Calculated properties

Compound  Symmetry  Functional  Result
C1 N1 Ti2 V2  Pm  MACE-MPA-0 (machine-learned potential)  K0 236 GPa
Nb1 O6 Pb1 Sr2  P4/mmm  r2SCAN meta-GGA  atomic volume 15 A^3/atom